First-principles data

Crystal; Symmetry; Case; Functional; Result
InNbO3; -; neutral missing In atom in a sheet, 30 atoms per supercell; HSE06; "theoretical ε(lowest unoccupied) − ε(highest occupied) 1.659 eV; total magnetization of the cell 1 Bohr magnetons"
Ti3WZn2; P4/mmm; -; r2SCAN; near-Fermi-level density of states (DOS, window half-width ≈ 0.4 eV) 0.829 states/eV per atom
CaGa2PdPt(100) slab; P4/nmm; t_film = 4.1 Å; PET-OMAD-S (machine-learned potential); surface formation energy 1.00 J/m²
HfZr2TiN4; P-6m2; -; r2SCAN; V/N 11.3 Å³/atom